Computed values

r2SCAN run on MnCo2 (P-3m1) finished: volumetric mass density = 8.03 g/cc, density of states at the Fermi level = 0.60 per eV per atom
r2SCAN+U run on CuPd₄O₅ (Ama2, No. 40) finished: volumetric mass density = 7.79 g/cc, density of states at the Fermi level = 0.055 per eV per atom
r2SCAN run on GeB₄O₈ (C2, No. 5) finished: volumetric mass density = 3.37 g/cc, decomposition energy (negative if stable) = 58 meV/atom, E_coh = 6.27 eV/atom
r2SCAN+U+rVV10 run on VBrF₂ (C2/m, No. 12) finished: volumetric mass density = 3.89 g/cc, decomposition energy (negative if stable) = 30 meV/atom
r2SCAN run on Se₂S (C2, No. 5) finished: volumetric mass density = 3.68 g/cc, decomposition energy (negative if stable) = 22 meV/atom, E_coh = 2.65 eV/atom
r2SCAN+rVV10 run on Li6Nb2O7 (P-1) finished: volumetric mass density = 3.86 g/cc, decomposition energy (negative if stable) = 72 meV/atom, E_coh = 5.33 eV/atom
r2SCAN+rVV10 run on LaBiOSe₂ (R3̄m, No. 166) finished: volumetric mass density = 6.96 g/cc, decomposition energy (negative if stable) = 19 meV/atom, E_coh = 4.91 eV/atom
r2SCAN run on Rb2TlInSe4 (I-42m) finished: volumetric mass density = 5.34 g/cc, decomposition energy (negative if stable) = 10 meV/atom, E_coh = 2.97 eV/atom
r2SCAN run on MgTiB₄ (P6/mmm, No. 191) finished: volumetric mass density = 3.52 g/cc, decomposition energy (negative if stable) = 24 meV/atom, E_coh = 5.82 eV/atom, density of states at the Fermi level = 0.13 per eV per atom
r2SCAN run on YBeSi (P63/mmc) finished: volumetric mass density = 3.98 g/cc, decomposition energy (negative if stable) = -57 meV/atom, E_coh = 4.91 eV/atom, density of states at the Fermi level = 0.41 per eV per atom
r2SCAN+U run on K₅Cu₃O₄ (Cmcm, No. 63) finished: volumetric mass density = 2.87 g/cc, decomposition energy (negative if stable) = 41 meV/atom
r2SCAN+D4 run on BiSbO3 (Pnma) finished: volumetric mass density = 7.26 g/cc
r2SCAN run on BeH₂ (beryllium hydride) (P4₂/mnm, No. 136) finished: volumetric mass density = 1.09 g/cc, decomposition energy (negative if stable) = 155 meV/atom, E_coh = 2.76 eV/atom; vs experiment: BeH2 (amorphous): density = 0.65 g/cm³ (298 K)
r2SCAN run on CuNbMoO6 (Cm) finished: volumetric mass density = 5.30 g/cc, decomposition energy (negative if stable) = 54 meV/atom, E_coh = 5.75 eV/atom
vdW-DF3-opt2 run on PaTe₃ (P2₁/m, No. 11) finished: volumetric mass density = 8.09 g/cc, decomposition energy (negative if stable) = -42 meV/atom, density of states at the Fermi level = 0.85 per eV per atom
r2SCAN+rVV10 run on HgCdSe₂ (P4̄m2, No. 115) finished: volumetric mass density = 6.81 g/cc, decomposition energy (negative if stable) = 17 meV/atom, E_coh = 2.34 eV/atom
r2SCAN run on BaAgCuSiTe₄ (I4̄, No. 82) finished: volumetric mass density = 5.66 g/cc, decomposition energy (negative if stable) = 54 meV/atom, E_coh = 3.41 eV/atom
r2SCAN run on HfTa2Nb3Ga2 (Pmm2) finished: volumetric mass density = 11.30 g/cc, decomposition energy (negative if stable) = 145 meV/atom, E_coh = 6.07 eV/atom, density of states at the Fermi level = 1.20 per eV per atom
r2SCAN run on HfNb2Cu (P4/nmm) finished: volumetric mass density = 10.23 g/cc, decomposition energy (negative if stable) = 21 meV/atom, E_coh = 5.85 eV/atom, density of states at the Fermi level = 0.96 per eV per atom
r2SCAN run on ZnAl3GeN5 (P1) finished: volumetric mass density = 4.45 g/cc, decomposition energy (negative if stable) = 21 meV/atom, E_coh = 5.10 eV/atom
PBEsol run on Hf₃SnO₈ (P4̄3m, No. 215) finished: volumetric mass density = 9.86 g/cc, decomposition energy (negative if stable) = 53 meV/atom
r2SCAN run on Hf₄ReOsRh₂ (P4/mmm, No. 123) finished: volumetric mass density = 15.73 g/cc, decomposition energy (negative if stable) = 26 meV/atom, E_coh = 7.30 eV/atom, density of states at the Fermi level = 0.53 per eV per atom
r2SCAN run on MgB₄ (magnesium tetraboride) (Pnma, No. 62) finished: volumetric mass density = 2.53 g/cc, decomposition energy (negative if stable) = -5 meV/atom, E_coh = 5.45 eV/atom; vs experiment: density = 2.495 g/cm³ (pycnometry)
r2SCAN run on BaTeF (Cmce, No. 64) finished: volumetric mass density = 5.42 g/cc, E_coh = 4.48 eV/atom
r2SCAN run on ScCuSn (F4̄3m, No. 216) finished: volumetric mass density = 6.34 g/cc, decomposition energy (negative if stable) = -134 meV/atom, E_coh = 4.32 eV/atom, density of states at the Fermi level = 0.15 per eV per atom
r2SCAN run on AlSnF₅ (P2₁/c, No. 14) finished: volumetric mass density = 4.25 g/cc, decomposition energy (negative if stable) = 20 meV/atom, E_coh = 4.83 eV/atom
r2SCAN run on Cs₂Al₂OSe₃ (P1̄, No. 2) finished: volumetric mass density = 3.68 g/cc, decomposition energy (negative if stable) = 97 meV/atom, E_coh = 4.08 eV/atom
r2SCAN run on Li₂CuAl (F4̄3m, No. 216) finished: volumetric mass density = 3.18 g/cc, decomposition energy (negative if stable) = 12 meV/atom, E_coh = 2.83 eV/atom, density of states at the Fermi level = 0.32 per eV per atom
r2SCAN+U run on FeVO₄ (iron(III) vanadate) (Cmcm, No. 63) finished: volumetric mass density = 3.96 g/cc, decomposition energy (negative if stable) = 4 meV/atom; vs experiment: FeVO4 (P-1): density = 3650 kg/m³
r2SCAN run on RaSiO3 (C2/c) finished: volumetric mass density = 5.48 g/cc, decomposition energy (negative if stable) = -11 meV/atom, E_coh = 6.10 eV/atom
r2SCAN+U run on KCuIn₂O₄ (P3̄m1, No. 164) finished: volumetric mass density = 5.84 g/cc, decomposition energy (negative if stable) = 5 meV/atom
r2SCAN+rVV10 run on Li₂Sr₂Ca₂Ge₂Te₄Se₃ (R3̄m, No. 166) finished: volumetric mass density = 4.68 g/cc, decomposition energy (negative if stable) = 75 meV/atom, E_coh = 3.91 eV/atom